cubic lithium copper germanide (Li2CuGe) (F-43m) by DFT (r2SCAN) => highest vibration at Γ, without the longitudinal shift 433 cm⁻¹, lowest optical vibration 159 cm⁻¹, root-mean-square frequency of the vibrations 279 cm⁻¹